DFT results

AM05 run on TaWNbRu (F-43m) (remark: doubtful) finished: mean Fermi velocity = 3.097 10⁵ m/s
r²SCAN+D3(BJ) run on Zn (Fm-3m) (remark: doubtful) finished: mean Fermi velocity = 14.06 10⁵ m/s, energy relative to the hcp structure = 42.08 meV/atom
optB88-vdW run on SrAlLaIn (#99) (remark: doubtful) finished: mean Fermi velocity = 3.853 10⁵ m/s
r²SCAN run on BaY (#194) (remark: doubtful) finished: mean Fermi velocity = 2.350 10⁵ m/s